The (10-10) facet of SrPd4Si (strontium palladium silicide) in P6/mmm was studied in DFT-r2SCAN, where its surface energy equals 1.29 J/m².
B2 ScAl(100) was studied in DFT-r2SCAN, where its surface energy equals 1.61 J/m².